Computed values

| compound | space group | system | method | result |
|---|---|---|---|---|
| D019 Ti3In | P63/mmc | (20-21) surface | PBEsol | work function φ 4.20 eV |
| orthorhombic ScGe2 (scandium germanide) | Cmcm, #63 | (151) facet | r2SCAN | γ_surf 1.13 J m⁻² |
| cubic Co-Ta-Ga compound Co2TaGa | Fm-3m, #225 | - | r2SCAN | volumetric mass density 11.85 g/cc; ΔE vs. competing phases -111 meV per atom; E_coh per atom 5.43 eV/atom; DOS at the Fermi level 0.18 per eV per atom |
| hexagonal MgCdMo3O8 (magnesium cadmium molybdenum oxide) | P63mc, #186 | temperature: 300 | Boltzmann equation in PET-MAD, on a structure that the potential relaxed and DFT didn't | coherence fraction κC/κL at 300 K (MLIP, BTE) 4.00 %; four-phonon scattering fraction for heat-carrying phonons at 300 K (BTE, MLIP) 4.0 %; phonon mean-free-path at a normalised accumulated thermal conductivity of 0.5 at 300 K (Peierls–Boltzmann equation, ML interatomic potential) 36.1 nm; κ_lat (a axis, 300 K, MLIP-BTE) 8.25 W/m-K; lattice thermal conductivity along the b axis at 300 K from the Boltzmann transport equation with a machine-learning potential 8.25 W/m-K; lattice thermal conductivity along [001] at 300 K obtained by solving the BTE with MLIP force constants 3.78 W/m-K |
| cubic Ru3OsSi4 (ruthenium osmium silicide) | Im-3m, #229 | - | r2SCAN | intrinsic resistivity at 300 K 4.3 μΩ-cm |
| tetragonal NaF2 (sodium fluoride) | I4/mmm, #139 | - | HSE06 | calculated minimum vertical gap between the valence and conduction bands 3.53 eV |
| monoclinic Zn4PdO5 (zinc palladium oxide) | P2/m, #10 | - | r2SCAN | shear modulus of elasticity 41 GPa; Young's modulus 111 GPa |
| monoclinic FOSb | P21/c, #14 | - | Meep, on r2SCAN+rVV10 with the gap of HSE06 | 193 nm extinction ratio as a wire-grid polarizer 24.1 dB; wire-grid polarizer transmittance at 193 nm 33 % |